First-principles data

r2SCAN meta-GGA gives a Se atom occupying a F lattice site (SeF) in fluorite calcium fluoride a net atomic charge of Se from Bader analysis, defect charge state +5 of 2.32 e, a net atomic charge of Se from Bader analysis, defect charge state +3 of 1.15 e, a net atomic charge of Se from Bader analysis, defect charge state +2 of 0.53 e, a net atomic charge of Se from Bader analysis, defect charge state +1 of -0.06 e, a net atomic charge of Se from Bader analysis, defect charge state 0 of -0.65 e and a net atomic charge of Se from Bader analysis, defect charge state -1 of -1.29 e.